Computed values

formula & symmetry & case & method & remark & result \\
\hline
diamond cubic Si & Fd$\bar{3}$m, cubic & Ni$_\text{i}$-C$_\text{Si}$ associate, charge 0, Cs symmetry, local vibrational mode: the 3rd highest of 3 found about its light atoms & RPBE at r²SCAN's lattice & further local modes may be missing & harmonic vibrational frequency (64-site supercell, single k-point) 585 cm^-1 \\
quartz (SiO$_2$) & P3$_2$21, trigonal & Mg$_\text{Si}$-B$_\text{Si}$ associate, charge -1, C1 symmetry, local vibrational mode: the 3rd highest of 4, in a phonon gap & PBEsol at r²SCAN's lattice & its lab check passed, but had no case like this & harmonic frequency 906 cm^-1 \\